DFT results

When Cs₃(TeO₃)I [P3] is calculated with r2SCAN meta-GGA, the ρ_calc is 3.80 g/cc, the ΔE vs. competing phases is 51 meV/atom and the cohesive energy E_c is 3.37 eV/atom.